## a-HfO₂ (6.7 OH/nm²), reaction HfCl4 → HfCl3* + Cl* at a full inhibitor layer of benzoic acid (bound by PhCOOH + OH* → C7H5O2* + H2O; 5.0 per nm²), 1.19 nm² supercell
r2SCAN+rVV10 results
remark: not checked against measurements; one patch of a glass that a learned potential made
reaction energy to the adsorbed products, relative to the separated reactants: 1.84 eV